oxygen vacancy in amorphous InGaZnO4, sample #1 (168 atoms), Fermi level at the CBM, relative to ½O2 | DFT (r2SCAN) (remark: a learned potential made the glass; not checked against measurements) | formation energy at the most stable site (charge +2): 1.87 eV | formation energy at the most stable site (charge 0): 2.58 eV